HfRhZn2 (Pmmn, no. 59) by DFT-r2SCAN -> absorption of a small sphere in water (400 to 700 nm) 12 μm²/μm³, absorption of a small sphere in water (700 to 1350 nm) 4.3 μm²/μm³
Pd2Pt3Cu2 (C2/m, no. 12) by DFT-r2SCAN -> absorption of a small sphere in water (400 to 700 nm) 15 μm²/μm³, absorption of a small sphere in water (700 to 1350 nm) 3.1 μm²/μm³
Sc4ZrN4 (I4/m, no. 87) by DFT-r2SCAN -> absorption of a small sphere in water (400 to 700 nm) 23 μm²/μm³, absorption of a small sphere in water (700 to 1350 nm) 11 μm²/μm³
V3Fe (Fm-3m, no. 225) by DFT-r2SCAN -> absorption of a small sphere in water (400 to 700 nm) 10 μm²/μm³, absorption of a small sphere in water (700 to 1350 nm) 3.3 μm²/μm³
YZrCu (P4/nmm) by DFT-r2SCAN -> absorption of a small sphere in water (400 to 700 nm) 17 μm²/μm³, absorption of a small sphere in water (700 to 1350 nm) 5.2 μm²/μm³
Y2ZnAl3 (P63/mmc) by DFT-r2SCAN -> absorption of a small sphere in water (400 to 700 nm) 13 μm²/μm³, absorption of a small sphere in water (700 to 1350 nm) 6.0 μm²/μm³
LaNi4Sn6 (Fmm2, no. 42) by DFT-r2SCAN -> absorption of a small sphere in water (400 to 700 nm) 13 μm²/μm³, absorption of a small sphere in water (700 to 1350 nm) 5.4 μm²/μm³
BaCu2Ge2 (I4/mmm, no. 139) by DFT-r2SCAN -> absorption of a small sphere in water (400 to 700 nm) 19 μm²/μm³, absorption of a small sphere in water (700 to 1350 nm) 10 μm²/μm³